DFT results

hexagonal CoNi3 (P63/mmc) by r2SCAN meta-GGA → density of states within about 0.4 eV of the Fermi energy 1.194 states/eV per atom, spin polarization P close to the Fermi level -77.08 %, isotropic shear modulus μ (Hill approximation) 85.46 GPa, Young's modulus E in the Hill approximation 227.1 GPa, elastic stiffness constant C11 358.6 GPa, elastic stiffness constant C12 181.0 GPa
monoclinic HgMg2Se4Zn (Cm) by r2SCAN meta-GGA → calculated band-gap energy 1.55 eV
orthorhombic Cd3Mg2STe4(100) (Imm2), 4.5 Å film by HSEsol → ionisation energy 6.33 eV
tetragonal CdFrP(100) (P4/nmm), 20.2 Å film by HSE06 hybrid DFT → specific surface energy 0.36 J/m2
ScSe3Si, substitutional thallium on the silicon site (Tl_{Si}) in a sheet, 1 in 8 by HSE06 hybrid DFT → electron affinity (EA) 5.16 eV
BaFe2H6, slab cut parallel to the (10-11) plane, about 9 Å thick (on the ordered crystal's own axes), with Cl for the outermost H by HSE06 hybrid DFT (remark: doubtful: the cells may differ in a second way, such as a distortion that only some of them made, so their differences needn't come from the stated change) → density of states within about 0.2 eV of the Fermi energy 0.091 states/eV per atom, spin polarization P close to the Fermi level -5.86 %, maximum local spin moment 2.723 Bohr magnetons
HgMnF6 (R-3), neutral Hg vacancy, 32-atom cell by r2SCAN+rVV10 → calculated largest spacing between adjacent energy levels near the Fermi level 2.236 eV, calculated ε(lowest unoccupied) − ε(highest occupied) 0.000 eV
monoclinic C8HfTa7 (P2/m) by r2SCAN meta-GGA → density of states within about 0.4 eV of the Fermi energy 0.287 states/eV per atom
orthorhombic CeSi(010) (Pnma), 5.8 Å film by DFT (PBEsol) → density of states within about 0.2 eV of the Fermi energy 3.946 states/eV per atom, spin polarization P close to the Fermi level 73.46 %, maximum local spin moment 0.885 Bohr magnetons
trigonal Ag2La6Zn(11-20) (P-3m1), 10.9 Å film by HSE06 hybrid DFT → work function Φ 2.88 eV
trigonal FeO6RuSr(11-20) (P312), 7.6 Å film by r2SCAN+rVV10 → magnetization M 0.44 μ_B/atom
tetragonal Al4CuNi5(110) (P4/mmm), 8.1 Å film by DFT-LDA (remark: doubtful) → density of states within about 0.2 eV of the Fermi energy 0.533 states/eV per atom